According to DFT (r2SCAN), vacancy-assisted Pt migration in cubic hafnium nitride (Fm-3m) (on the N sublattice, in a pair with one N vacancy) (remark: this method missed its lab check) has an Ea for diffusion at constant cv of 3.25 eV.
At the LAK on r2SCAN geometries level, an O atom (bonded to 3 In; 2.70 Å from the defect) at interstitial H (charge -1; as H on metal; nearest metals In at 1.7 Å, In at 2.1 Å, Zn at 2.5 Å, In at 3.2 Å and In at 3.4 Å) in amorphous multicomponent oxide with In, Ga and Zn cations in a mole ratio of 2:1:1 (remark: such values missed their lab check; a learned potential made the glass; usually not the lowest form at this charge; includes a lasting rearrangement of the glass) shows a C_Q(¹⁷O) of 4.16 MHz.
At the r2SCAN+rVV10 level, RuO4 adsorbed on a full inhibitor layer of CF3COOH (bound by CF3COOH + OH* → C2O2F3* + H2O; 3.4 per nm²), less one molecule per cell, on amorphous SiO2 with 4.1 OH per nm² (1.45 nm² cell) (remark: not checked against measurements; one patch of a glass that a learned potential made; the slab has a lower form) shows a molecular adsorption energy (negative if bound) of -0.53 eV.
At the DFT (r2SCAN) level, an unsupported nanowire of diameter 1.2 nm with its axis along [100], made of tetragonal tantalum phosphide (I4₁md) (modeled as a periodic Ta₁₂P₁₂ cell of 24 atoms) (remark: magnetic here, unlike the bulk, perhaps spuriously; functionals differ widely on its moments; not relaxed again in its lowest spin state; another spin state competes) shows a largest local magnetic moment on any atom of 0.63 μ_B, a lowest site magnetic moment (largest moment taken as positive) of -0.38 μ_B and a signed sum of atomic magnetic moments in the 24-atom cell of 0.40 μ_B.
At the r2SCAN+rVV10//rev-vdW-DF2 level, the dissociation of adsorbed CH₃NCH₂ into adsorbed CH₃NCH and adsorbed H on the Ru/Si-terminated (110) surface of CsCl-type RuSi (remark: not checked against measurements) shows a ΔE_rxn (species adsorbed separately) of 0.14 eV.
According to transition-state theory on HSE06-D3(BJ)//r2SCAN+rVV10, the reaction C6H11O* + H* → C6H12O at a full inhibitor layer of 3-hexyne (bound by hexyne + H* → C6H11*; 2.7 per nm²) on a-TiO₂ with a surface OH coverage of 4.1 per nm² (in-plane cell area 1.46 nm²) (remark: r2SCAN+rVV10 missed its lab check on layers' densities and losses; one patch of a glass that a learned potential made; the loss may only thin the layer) has a log10 of the net turnover frequency in s⁻¹ at 150 °C, neglecting competing reactions of -6.5, a log10 of the net turnover frequency in s⁻¹ at 250 °C, neglecting competing reactions of -1.6, a log10 of the net turnover frequency in s⁻¹ at 350 °C, neglecting competing reactions of 1.7 and a log10 of the net turnover frequency in s⁻¹ at 450 °C, neglecting competing reactions of 4.1.
According to DFT (PBEsol), Rh_2 cluster on the bare (0001) surface of θ-TaN with Ta as the outermost layer (best structure from the search, no reaction with the substrate) (remark: the same calculation in r2SCAN+rVV10 missed its lab check) has a binding energy per atom relative to isolated adatoms (positive = bound) of -0.05 eV, a ΔE for detaching one adatom to infinite separation on the surface of -0.11 eV, an excess energy per atom relative to the bulk metal of -0.81 eV and a per-atom atomisation energy of the adsorbed cluster into gas-phase atoms, leaving the clean slab of 7.48 eV.
According to DFT (r2SCAN), an H that isn't a hydroxyl's at interstitial H (charge 0; with a neutral H atom or a hole on O) in low-density amorphous InGaZnO₄ (5.53 g/cm³) (remark: a learned potential made the glass; such forms are almost never the stable ones; most sites ionize in HSE06) has a mean ¹H Fermi contact hyperfine coupling across 10 sites of 776 MHz, a minimum isotropic ¹H HFCC across 10 sites of 559 MHz, a maximum ¹H Fermi contact term among 10 sites of 1009 MHz, a spread (1 s.d.) of the isotropic hyperfine constant a_iso of ¹H among 10 sites of 162 MHz, an isotropic ¹H hyperfine coupling (mean over the 3 sites where it's bonded to 1 In and 1 Zn) of 892 MHz and an isotropic ¹H hyperfine coupling (mean over the 6 sites where it's bonded to 2 Zn) of 683 MHz.
According to DFT (r2SCAN), O at the coincidence-lattice interface between Ir(111) and Si-terminated 3C-SiC(111) (1 solute per 0.77 nm², 4:3 surface unit cell match, twist angle 30°, SiC strain 1.9% and 1.9%) (remark: not checked against measurements; an idealized interface, with no sites tried inside the SiC; the conductor would break within itself first; includes a transfer of charge that parted faces wouldn't have) has a solute segregation energy to the free SiC fracture surface relative to a substitutional site in bulk Ir (negative if bound) of -5.50 eV.
According to DFT (r2SCAN), Si replacing Mo at the (114)[1-10] STGB in C11b MoSi₂ (substituting on the most compressed Mo site, one antisite atom per 0.81 nm²) (remark: not checked against measurements) has a segregation energy E_seg (zero: solute substituting in bulk MoSi₂, negative: bound) of -1.06 eV.
At the HSE06+rVV10 on r2SCAN+rVV10 geometries level, a single Ni atom on a free-standing 1H-MoS₂ sheet one layer thick, with one S vacancy on its upper face, stretched 4% biaxially (adsorption from the upper side, 80 sheet atoms per supercell) shows a highest occupied molecular orbital (HOMO) energy with respect to the vacuum on the atom's side of the sheet of -6.05 eV and an E_LUMO − E_vac (atom side) of -4.85 eV.
According to B2GP-PLYP-D3(BJ)//ωB97X-D3(BJ), the gas-phase dissociative ionization e⁻ + ZnEt(OSiH3) → Zn(OSiH3)⁺ + C2H5 + 2 e⁻ (remark: not checked against measurements) has a thermochemical threshold at 0 K of 11.67 eV.
At the r2SCAN+rVV10//rev-vdW-DF2 level, (CH₃)₂NNH₂* → N(CH₃)₂* + NH₂* on Rh(111) precovered with 6.0 N atoms/nm² (slab cell with a surface area of 1.01 nm²) (remark: the same calculation in rev-vdW-DF2 missed its lab check on clean surfaces' barriers; the layer has a lower arrangement that the search missed; the layer rearranges into a higher form than its reference, and a lower one may exist; the slab's lower magnetic state isn't used) shows an activation barrier relative to the adsorbed reactant of 0.78 eV, a reverse activation energy relative to the separately adsorbed products of 1.22 eV and a transition-state destabilisation relative to the clean surface, both energies referenced to the gas (positive = less stable) of 0.27 eV.
At the PBE0-D3(BJ) level, the gas-phase reaction Sc(MeCp)3 → ScH(MeCp)2 + cyclo[C(CH2)CHCHCHCH] (remark: not checked against measurements) shows a ΔHr(T = 298 K) of 233.2 kJ mol⁻¹ and a ΔrS(298 K, 1 bar) of 189 J/(mol K).
According to DFT (r2SCAN), the complex formed by interstitial N and a substitutional C impurity in diamond cubic silicon (Fd-3m) (charge +1, Cs symmetry, local vibrational mode: the 4th highest of 5) has an angle between ⟨100⟩ and the displacement of the defect C atom of 18 deg.
At the LAK on r2SCAN geometries level, heavily doped SiGe (F-43m) with 3.7% substitution of Ge by In ([In] = 8.7×10²⁰ cm⁻³) (neutral dopants arranged periodically in an ordered alloy, fixed undoped r2SCAN cell, without spin-orbit interaction) (remark: not checked against measurements) shows a Fermi level position below the valence band maximum of the undoped host at the same hole concentration with a jellium background of 0.320 eV.
According to r2SCAN ΔSCF on r2SCAN+rVV10 geometries, a C atom (in C5H7O2; bonded to H and 2 C) of reacted acetylacetone (enol) (split into C5H7O2 (on Hf) and H (on O)) on hydroxylated (-111) face of monoclinic-phase HfO₂ bearing 2.3 terminal and 2.3 bridging OH groups per square nanometer (adsorbate coverage of 0.76 per nm²) (remark: not checked against measurements; other products may be lower) has a C 1s core-level shift with respect to the C bound to H and 2 C atoms in gaseous Hacac of -0.62 eV, an initial-state part of the C 1s shift (relative to C bonded to H and 2 C in gaseous Hacac) of 0.62 eV and a final-state (screening) part of the C 1s shift (relative to C bonded to H and 2 C in gaseous Hacac) of -1.24 eV.
According to ωB97M-V//ωB97X-D3(BJ), Cl⁻ production by DEA to gas-phase WF₃Cl with WF₃ as the neutral fragment (remark: not checked against measurements; a ground state's spin is unsure) has a thermochemical threshold at 0 K of 0.31 eV.
At the rev-vdW-DF2 level, *CH₃CH₂CH₂CH₃ → *CH₃CH₂CH₂CH₂ + *H over W(110) (remark: this method missed its lab check) shows an activation barrier relative to the adsorbed reactant of 0.66 eV and an apparent activation barrier, referenced to the gas-phase reactant of 0.18 eV.
At the DFT (r2SCAN) level, an O atom (bonded to 3 In and 1 Zn; 3.08 Å from the defect) at an O vacancy (charge 0; the missing O was bonded to 3 In; nearest metals In at 1.3 Å, In at 1.9 Å, In at 2.5 Å, In at 3.6 Å and In at 3.6 Å) in amorphous In-Ga-Zn oxide (In:Ga:Zn = 10:1:1) (remark: not checked against measurements; a learned potential made the glass; includes a lasting rearrangement of the glass; with the core hole its sign may differ) shows an initial-state ΔBE(O 1s) vs. the O mean in the defect-free film of 0.46 eV and an initial-state O 1s core-level shift (CLS) from the same atom's binding energy in the pristine structure of 0.25 eV.
According to ωB97M-V/C-PCM//B3LYP-D4, the aqueous cleavage of the Ge-O bond of GeCl3-OGeH3 (a cluster model of GeO2) by OH⁻ (3 further explicit waters, etchant at 1 mol/L, associative path) (remark: this method missed its lab check) has a ΔG‡ at 25 °C (maximum rise in G from the reactants or any prior minimum) of 45.1 kJ mol⁻¹ and a log10 of the Eyring rate constant per bond (s⁻¹) at 25 °C and 1 M etchant of 4.9.
At the PBEsol on HSE06 geometries level, interstitial O in monoclinic ZrO2 (P21/c) (charge -1, spin 1/2, about C1 symmetry, nucleus: O with 2 O at 2.04 to 2.32 Å and 3 Zr at 2.11 to 2.36 Å, part of the defect and with the most spin) (remark: this charge is never the stable one) shows an a_iso(¹⁷O) of -36.5 MHz, an A_dip(¹⁷O) (A∥ = A_iso + 2A_dip) of -83.6 MHz, a ¹⁷O quadrupolar coupling constant CQ of -6.98 MHz and a net spin within the atom's Voronoi cell of 0.530 electrons.
According to ωB97M-V//ωB97X-D3(BJ), the gas-phase dissociation SbO(OH)⁺ → Sb(OH) + O⁺ (remark: not checked against measurements) has an energy of dissociation at 0 K of 8.80 eV.
According to DFT (LDA), antipolar orthorhombic (Pbca) HfO2 with La on 6.25% of the cation sites and Nb on 6.25% of the cation sites (stress-free, one quasi-random Hf28La2Nb2O64 cell) (remark: not checked against measurements) has a shortest edge length of the pseudo-cubic unit cell of 4.988 Å, an intermediate-length cell edge in the pseudocubic setting of 5.036 Å and a longest pseudocubic axis of 5.194 Å.
At the r2SCAN-D4//ωB97X-D3(BJ) level, gaseous Zr(MeCp) (name: (methylcyclopentadienyl)zirconium) (remark: not checked against measurements; a ground state's spin is unsure) shows a first vertical ionization energy of 5.37 eV, an adiabatic ionization energy of 5.37 eV, a vertical electron affinity of 0.60 eV and an adiabatic EA of 0.64 eV.
According to transition-state theory on optB88-vdW//r2SCAN+rVV10, the reaction Ru(PhEt)(Et-chd) → Ru(PhEt)* + Et-chd* (Ru(PhEt)(Et-chd) = (1-ethyl-1,4-cyclohexadiene)(ethylbenzene)ruthenium) on bare Ru(0001) slab (lateral cell area 1.01 nm², under 10 Pa of gas) (remark: r2SCAN+rVV10 missed its lab check on sticking probabilities; a higher saddle may lie on the way; crowded by its periodic images; the adsorbed molecule has a nearly broken bond) has a log10 of the net turnover frequency in s⁻¹ at 150 °C, neglecting competing reactions of 1.9, a log10 of the net turnover frequency in s⁻¹ at 250 °C, neglecting competing reactions of 3.9, a log10 of the net turnover frequency in s⁻¹ at 350 °C, neglecting competing reactions of 4.1 and a log10 of the net turnover frequency in s⁻¹ at 450 °C, neglecting competing reactions of 4.0.
According to ωB97M-V with measured sublimation enthalpies, the overall reaction Mo(CO)₆ (g) → Mo (s) + 6 CO (g) (remark: this method missed its lab check) has an enthalpy of reaction at 298 K of 2.15 eV.
At the PBEsol ΔSCF on r2SCAN+rVV10 geometries level, a C atom (in C6H15O3Si; bonded to 3 H and C; one of 3 alike) of the adsorbed product of the step N-H* + Si(OEt)4 → N-Si(OEt)3* + EtOH on β-Si₃N₄(0001) surface with 6.0 NH₂ and 6.0 NH groups per nm² (adsorbate coverage of 0.67 per nm²) (remark: not checked against measurements; the product may have lower forms) shows a core-level C 1s binding-energy shift (relative to C bonded to 3 H and C in gaseous Si(OEt)4) of -1.15 eV.
According to DFT (PBEsol), the Sn solute atom at the (100) surface of cubic copper (Fm-3m) (unreconstructed vicinal (9 -1 1) surface, steps along [011], terrace width 11.4 Å, one Sn per 7.6 Å of step length, Sn adatom attached to the step) has a z − z(unrelaxed step edge) of 0.19 Å, a lateral offset from the unrelaxed step edge toward the lower terrace of 2.54 Å and a shortest Sn-Cu interatomic distance of 2.62 Å.
At the PBE0-D3(BJ)//ωB97X-D3(BJ) level, loss of neutral PF₃ on electron ionization of gas-phase W(PF₃) to leave W⁺ and 2 free electrons (remark: not checked against measurements; a ground state's spin is unsure) shows a thermochemical threshold at 0 K of 8.83 eV.
At the DFT (PBEsol) level, the band of the N-H stretch of hydrogen-bonded NH3 bonded to Al (the lower in wavenumber of 2 such; 3 modes per cell) on AlN(0001), with NH2 on three in four of the top Al atoms and NH3 on the rest (1.0 nm² cell) (remark: not checked against measurements; the slab has an unscreened polarization field) shows a surface-normal component of the infrared intensity per cell of 1.2 km/mol.
At the LAK on r2SCAN geometries level, an O atom (bonded to 3 In and 1 Zn; 3.55 Å from the defect) at interstitial H (charge -1; as a hydroxyl; nearest metals In at 2.4 Å, Zn at 2.5 Å, In at 2.5 Å, In at 2.8 Å and In at 2.9 Å) in amorphous multicomponent oxide with In, Ga and Zn cations in a mole ratio of 4:1:1 (remark: such values missed their lab check; a learned potential made the glass; metals trap two of the electrons, and in HSE06 such forms are almost never as stable as charge +1; includes a lasting rearrangement of the glass) shows a C_Q(¹⁷O) of 2.38 MHz.